Calculated properties

Q: What does transition-state theory on optB88-vdW//r²SCAN+rVV10 (no better than guessing on published processes) give for the initial uptake of bis(N,N'-diisopropylacetamidinato)manganese with no inhibitor on pair of bare Cu(111) and, as its reference, amorphous SiO$_{2}$ with 4.1 OH/nm² (p$_{precursor}$ = 10 Pa) (remark: r2SCAN+rVV10 missed its lab check on sticking probabilities; first steps on ideal surfaces, not a film's selectivity; one patch of a glass that a learned potential made; the slab has a lower form; this approach missed its lab check on selectivity; uptake on Cu(111) may be too high; uptake on SiO2 may be too high)?
A: The log10[uptake rate on Cu(111) / uptake rate on SiO$_{2}$] at 150 °C is 0.0, the log10[uptake rate on Cu(111) / uptake rate on SiO$_{2}$] at 250 °C is 0.0 and the log10[uptake rate on Cu(111) / uptake rate on SiO$_{2}$] at 350 °C is 0.0.